BaSbAs in No. 38, at 1.5 GPa by r²SCAN -> calculated band gap 0.00 eV
MgCdCuInSe4 in No. 8 by HSE06 -> calculated band gap 0.93 eV
Ga2Al3P2Sb3 in R3m, at 6 GPa by DD-RSH-CAM -> calculated band gap 0.93 eV
TiNbNi in No. 69 by HSE06 -> calculated band gap 0.00 eV
IrPdCuGa in No. 216, +2% biaxial strain in the (001) plane by HSE06 -> calculated band gap 0.00 eV
Ti2PtPd in No. 65 by r2SCAN+rVV10 -> calculated band gap 0.00 eV
Mg4Sb2O in No. 139, on the lattice of Mg4Bi2O by HSE06 -> calculated band gap 0.56 eV
dihafnium nitride (Hf2N) in No. 58 by HISS -> calculated band gap 0.00 eV
Tl2YbCl4 in No. 139, on the lattice of Cs2YbCl4 by HSE06 -> calculated band gap 1.72 eV
Ba2Au4ZnGaIn2 in No. 21, +1% biaxial strain in the (001) plane by HSE12s -> calculated band gap 0.00 eV
CaCl4 in No. 2 by HSE06 -> calculated band gap 3.94 eV
AgSn3 in No. 166 by r2SCAN+D3(BJ)-ATM -> calculated band gap 0.00 eV
Sr2HgO2Cl2 in C2/m, +1% biaxial strain in the (001) plane, other dimensions held by B3PW91 -> calculated band gap 5.25 eV
In2SnPb in No. 119 by r²SCAN -> calculated band gap 0.00 eV
Cu2InGaSeTe3 in No. 1, at 6 GPa by M08-SO -> calculated band gap 3.08 eV
Cd3Zn3S2Se4 in P3m1, +1.6% uniaxial strain along [1-100], other dimensions held by HSE06 -> calculated band gap 1.73 eV
Rb2SeI4 in No. 139 by DSH -> calculated band gap 3.47 eV
Ta2WNb2C5 in No. 156 by PBEsol -> calculated band gap 0.00 eV
Zr4TiZn in No. 123 by PBEsol+DMFT -> calculated band gap 0.00 eV
BiMoN3 in No. 26 by HSE06 -> calculated band gap 1.62 eV
AcCuOTe in No. 129, +1% biaxial strain in the (001) plane by DD-RSH-CAM -> calculated band gap 2.64 eV
CoRh7 in Fm-3m by PBEsol+SOC (remark: not the ground state) -> calculated band gap 0.00 eV
ZrMoN2 in No. 38 by HISS -> calculated band gap 0.00 eV
Zn2SnS4 in No. 121 by M06-SX -> calculated band gap 3.16 eV